DFT results

Compound	Space group	Functional	Computed band gap including spin-orbit coupling [eV]
Au1 Pd2 Pt1	P4/mmm, tetragonal	r²SCAN	0.00
In5 Pt1 Sc1	P4/mmm, tetragonal	r²SCAN	0.00
Ca1 Se2 Te1	P4/mmm, tetragonal	HSE	0.00
Sr2Ag3AlSn4	P-4m2	r²SCAN	0.00
Pt5SnSi	P4/mmm	HSE	0.00
WRh5Pt6	Immm	r²SCAN	0.00
Bi2 Cd1 In1 Rb1	I-4m2, tetragonal	HSE	0.00
Au4 Ga1 La5	P4/mmm, tetragonal	r²SCAN	0.00
Ag1 Rh4 Sb3 Sr2	P-4m2, tetragonal	r²SCAN	0.00
Au2GeBi2	P-1	HSE	0.00
Au2 Ba8 Pt3	C2/m, monoclinic	r²SCAN	0.00
Hf2 Mn1 Pt1	P4/mmm, tetragonal	r²SCAN	0.00